A C atom (in a molecule with no bond to the surface; bonded to 3 H and Hf) of intact adsorbed Hf(MeCp)2Me(OMe) on amorphous SiO2 with 4.1 OH per nm² (coverage 0.69 per nm²) was studied in HSE06 ΔSCF on r²SCAN+rVV10 geometries (remark: its lab check passed, but had no case like this; one small patch, and a learned potential made the glass; the surface is metastable, as it has a lower form), where its C 1s core ionization energy (relative to the vacuum level of the surface with no adsorbate, calibrated using one experimental peak) equals 288.57 eV.